Computed values

GGA-PBEsol run on Na4SnO3 (Cc), -2.4% biaxial strain in the (100) plane, other dimensions held finished: mean electron mass = 1.43 m_e
rSCAN run on trigonal MgZn3S2Se2 (P3m1), uniaxially strained by +3% along [1-100] finished: mean electron mass = 0.18 m_e
GFN1-xTB (tight binding) run on WSe2, sheet, +1% biaxial strain in its plane finished: mean electron mass = 0.45 m_e
DFT-LDA run on Mg2SnTiO6 (Pmm2) finished: mean electron mass = 0.45 m_e
PBEsol+U run on orthorhombic FeSbI (Pmn2_1) (remark: doubtful: the gap is so narrow that the bands may be inverted) finished: mean electron mass = 0.54 m_e
r²SCAN run on ilmenite-type LiTaO3 (R-3) (remark: doubtful) finished: mean electron mass = 2.88 m_e
GGA-PBEsol run on Sc2InGaO6 (R3), +0.5% biaxial strain in the (0001) plane finished: mean electron mass = 0.42 m_e
r2SCAN+rVV10 run on ScGa2AlN4 (Pm) finished: mean electron mass = 0.26 m_e
GGA-PBEsol run on GaAl6Sb7 (I-4m2) finished: mean electron mass = 0.14 m_e
r²SCAN run on tetragonal K2TaSbO6 (P4/mmm) finished: mean electron mass = 0.26 m_e
MS2 run on Sc2InGaS6 (R3) finished: mean electron mass = 0.50 m_e
r²SCAN run on orthorhombic Pb3SnTi2O9 (Cmmm), at p = 4.5 GPa (remark: doubtful) finished: mean electron mass = 1.28 m_e
GGA-PBEsol run on trigonal Ge3STe2 (P-3m1) (remark: doubtful: the gap is so narrow that the bands may be inverted) finished: mean electron mass = 0.10 m_e
r²SCAN run on tetragonal SnWO5 (I4mm) finished: mean electron mass = 1.34 m_e
DFT-LDA run on cubic BaTiO3 (Pm-3m) finished: mean electron mass = 0.60 m_e; vs experimental value: BaTiO3 (P4mm): electron mass 6.5 m_e (n-type)
rev-vdW-DF2 run on hexagonal ordered W0.25Mo0.75Te2 (P-6m2) finished: mean electron mass = 0.54 m_e